Calculated properties

Crystal  Symmetry  System  Functional  Remark  Result
ZnPd$_3$O$_7$  R$\bar{3}$, no. 148  temperature: 300  HSE06  -  lattice thermal conductivity (LTC) along the highest-LTC direction, HSE06-BTE, 300 K 58.79 W m-1 K-1; direction-averaged LTC in the isotopically pure limit at 300 K (phonon BTE at the HSE06 level) 43.91 W m-1 K-1; relative contribution of four-phonon processes to the scattering of heat-carrying modes at 300 K, from the Boltzmann transport equation with HSE06 6.0 %; phonon mean free path at 50% cumulative lattice thermal conductivity at 300 K (BTE, HSE06) 294.6 nm; HSE06 lattice thermal conductivity in the a direction at 300 K from the phonon BTE 58.79 W m-1 K-1; lattice thermal conductivity κ$_b$ at 300 K from HSE06 BTE calculations 58.79 W m-1 K-1
LiSr$_4$CeCd$_4$As$_7$  R3m, no. 160  temperature: 300  HSE06  -  lattice thermal conductivity (LTC) along the highest-LTC direction, HSE06-BTE, 300 K 2.77 W m-1 K-1; direction-averaged LTC in the isotopically pure limit at 300 K (phonon BTE at the HSE06 level) 2.32 W m-1 K-1; relative contribution of four-phonon processes to the scattering of heat-carrying modes at 300 K, from the Boltzmann transport equation with HSE06 7.8 %; phonon mean free path at 50% cumulative lattice thermal conductivity at 300 K (BTE, HSE06) 19.6 nm; HSE06 lattice thermal conductivity in the a direction at 300 K from the phonon BTE 2.77 W m-1 K-1; lattice thermal conductivity κ$_b$ at 300 K from HSE06 BTE calculations 2.77 W m-1 K-1
TaVO$_4$  I4$_1$md, no. 109  temperature: 300  HSE06  without scattering by spins  lattice thermal conductivity (LTC) along the highest-LTC direction, HSE06-BTE, 300 K 12.88 W m-1 K-1; direction-averaged LTC in the isotopically pure limit at 300 K (phonon BTE at the HSE06 level) 12.66 W m-1 K-1; HSE06 lattice thermal conductivity in the a direction at 300 K from the phonon BTE 12.88 W m-1 K-1; lattice thermal conductivity κ$_b$ at 300 K from HSE06 BTE calculations 12.88 W m-1 K-1; lattice thermal conductivity along the c axis at 300 K (BTE, HSE06) 12.22 W m-1 K-1
TbCu3FeTi3O12  R-3, #148  temperature: 300  HSE06  without scattering by spins  lattice thermal conductivity (LTC) along the highest-LTC direction, HSE06-BTE, 300 K 3.74 W m-1 K-1; direction-averaged LTC in the isotopically pure limit at 300 K (phonon BTE at the HSE06 level) 3.66 W m-1 K-1; HSE06 lattice thermal conductivity in the a direction at 300 K from the phonon BTE 3.74 W m-1 K-1; lattice thermal conductivity κ$_b$ at 300 K from HSE06 BTE calculations 3.74 W m-1 K-1; lattice thermal conductivity along the c axis at 300 K (BTE, HSE06) 3.43 W m-1 K-1
WO3  Pc  temperature: 300  HSE06  -  lattice thermal conductivity (LTC) along the highest-LTC direction, HSE06-BTE, 300 K 6.30 W m-1 K-1; direction-averaged LTC in the isotopically pure limit at 300 K (phonon BTE at the HSE06 level) 4.23 W m-1 K-1; relative contribution of four-phonon processes to the scattering of heat-carrying modes at 300 K, from the Boltzmann transport equation with HSE06 7.6 %; phonon mean free path at 50% cumulative lattice thermal conductivity at 300 K (BTE, HSE06) 9.2 nm; HSE06 lattice thermal conductivity in the a direction at 300 K from the phonon BTE 6.30 W m-1 K-1; lattice thermal conductivity κ$_b$ at 300 K from HSE06 BTE calculations 3.01 W m-1 K-1
AlGe  Pbca  temperature: 300  HSE06  k-mesh untested  lattice thermal conductivity (LTC) along the highest-LTC direction, HSE06-BTE, 300 K 7.30 W m-1 K-1; direction-averaged LTC in the isotopically pure limit at 300 K (phonon BTE at the HSE06 level) 6.57 W m-1 K-1; HSE06 lattice thermal conductivity in the a direction at 300 K from the phonon BTE 7.30 W m-1 K-1; lattice thermal conductivity κ$_b$ at 300 K from HSE06 BTE calculations 6.90 W m-1 K-1; lattice thermal conductivity along the c axis at 300 K (BTE, HSE06) 5.15 W m-1 K-1
TlVTeO6  Ima2  temperature: 300  HSE06  -  lattice thermal conductivity (LTC) along the highest-LTC direction, HSE06-BTE, 300 K 2.43 W m-1 K-1; direction-averaged LTC in the isotopically pure limit at 300 K (phonon BTE at the HSE06 level) 1.74 W m-1 K-1; relative contribution of four-phonon processes to the scattering of heat-carrying modes at 300 K, from the Boltzmann transport equation with HSE06 12.2 %; phonon mean free path at 50% cumulative lattice thermal conductivity at 300 K (BTE, HSE06) 2.3 nm; HSE06 lattice thermal conductivity in the a direction at 300 K from the phonon BTE 2.43 W m-1 K-1; lattice thermal conductivity κ$_b$ at 300 K from HSE06 BTE calculations 1.62 W m-1 K-1
Ba$_6$Gd$_2$W$_3$O$_{18}$  R$\bar{3}$, no. 148  temperature: 300  HSE06  without scattering by spins  lattice thermal conductivity (LTC) along the highest-LTC direction, HSE06-BTE, 300 K 1.23 W m-1 K-1; direction-averaged LTC in the isotopically pure limit at 300 K (phonon BTE at the HSE06 level) 1.10 W m-1 K-1; HSE06 lattice thermal conductivity in the a direction at 300 K from the phonon BTE 1.23 W m-1 K-1; lattice thermal conductivity κ$_b$ at 300 K from HSE06 BTE calculations 1.23 W m-1 K-1; lattice thermal conductivity along the c axis at 300 K (BTE, HSE06) 0.83 W m-1 K-1
InAlN$_2$  I$\bar{4}$2d, no. 122  temperature: 300  HSE06  -  lattice thermal conductivity (LTC) along the highest-LTC direction, HSE06-BTE, 300 K 60.89 W m-1 K-1; direction-averaged LTC in the isotopically pure limit at 300 K (phonon BTE at the HSE06 level) 59.05 W m-1 K-1; relative contribution of four-phonon processes to the scattering of heat-carrying modes at 300 K, from the Boltzmann transport equation with HSE06 3.0 %; phonon mean free path at 50% cumulative lattice thermal conductivity at 300 K (BTE, HSE06) 427.4 nm; HSE06 lattice thermal conductivity in the a direction at 300 K from the phonon BTE 60.89 W m-1 K-1; lattice thermal conductivity κ$_b$ at 300 K from HSE06 BTE calculations 60.89 W m-1 K-1
GeSi2N4  R-3  -  HSE06  -  lattice thermal conductivity (LTC) along the highest-LTC direction, HSE06-BTE, 300 K 104.39 W m-1 K-1
MnIr$_2$Se$_4$  Fd$\bar{3}$m, no. 227  temperature: 300  HSE06  without scattering by spins  lattice thermal conductivity (LTC) along the highest-LTC direction, HSE06-BTE, 300 K 21.21 W m-1 K-1; direction-averaged LTC in the isotopically pure limit at 300 K (phonon BTE at the HSE06 level) 21.69 W m-1 K-1; HSE06 lattice thermal conductivity in the a direction at 300 K from the phonon BTE 21.21 W m-1 K-1; lattice thermal conductivity κ$_b$ at 300 K from HSE06 BTE calculations 21.21 W m-1 K-1; lattice thermal conductivity along the c axis at 300 K (BTE, HSE06) 21.21 W m-1 K-1
LiNiCr(PO$_4$)$_2$  Cm, no. 8  temperature: 300  HSE06  without scattering by spins  lattice thermal conductivity (LTC) along the highest-LTC direction, HSE06-BTE, 300 K 9.53 W m-1 K-1; direction-averaged LTC in the isotopically pure limit at 300 K (phonon BTE at the HSE06 level) 8.07 W m-1 K-1; HSE06 lattice thermal conductivity in the a direction at 300 K from the phonon BTE 9.14 W m-1 K-1; lattice thermal conductivity κ$_b$ at 300 K from HSE06 BTE calculations 8.91 W m-1 K-1; lattice thermal conductivity along the c axis at 300 K (BTE, HSE06) 5.93 W m-1 K-1
Be$_2$BPN$_4$  I$\bar{4}$, no. 82  -  HSE06  -  lattice thermal conductivity (LTC) along the highest-LTC direction, HSE06-BTE, 300 K 304.13 W m-1 K-1
Mo$_2$O$_3$(PO$_4$)$_2$  Fmm2, no. 42  temperature: 300  HSE06  -  lattice thermal conductivity (LTC) along the highest-LTC direction, HSE06-BTE, 300 K 3.87 W m-1 K-1; direction-averaged LTC in the isotopically pure limit at 300 K (phonon BTE at the HSE06 level) 2.48 W m-1 K-1; relative contribution of four-phonon processes to the scattering of heat-carrying modes at 300 K, from the Boltzmann transport equation with HSE06 32.0 %; phonon mean free path at 50% cumulative lattice thermal conductivity at 300 K (BTE, HSE06) 3.1 nm; HSE06 lattice thermal conductivity in the a direction at 300 K from the phonon BTE 3.87 W m-1 K-1; lattice thermal conductivity κ$_b$ at 300 K from HSE06 BTE calculations 1.86 W m-1 K-1
GaSbO4  P-421m  temperature: 300  HSE06  -  lattice thermal conductivity (LTC) along the highest-LTC direction, HSE06-BTE, 300 K 26.68 W m-1 K-1; direction-averaged LTC in the isotopically pure limit at 300 K (phonon BTE at the HSE06 level) 24.88 W m-1 K-1; relative contribution of four-phonon processes to the scattering of heat-carrying modes at 300 K, from the Boltzmann transport equation with HSE06 3.2 %; phonon mean free path at 50% cumulative lattice thermal conductivity at 300 K (BTE, HSE06) 64.1 nm; HSE06 lattice thermal conductivity in the a direction at 300 K from the phonon BTE 23.54 W m-1 K-1; lattice thermal conductivity κ$_b$ at 300 K from HSE06 BTE calculations 23.54 W m-1 K-1
half-Heusler HfNiSi  -  temperature: 300  HSE06  -  lattice thermal conductivity (LTC) along the highest-LTC direction, HSE06-BTE, 300 K 36.78 W m-1 K-1; direction-averaged LTC in the isotopically pure limit at 300 K (phonon BTE at the HSE06 level) 37.31 W m-1 K-1; relative contribution of four-phonon processes to the scattering of heat-carrying modes at 300 K, from the Boltzmann transport equation with HSE06 3.4 %; phonon mean free path at 50% cumulative lattice thermal conductivity at 300 K (BTE, HSE06) 595.9 nm; HSE06 lattice thermal conductivity in the a direction at 300 K from the phonon BTE 36.78 W m-1 K-1; lattice thermal conductivity κ$_b$ at 300 K from HSE06 BTE calculations 36.78 W m-1 K-1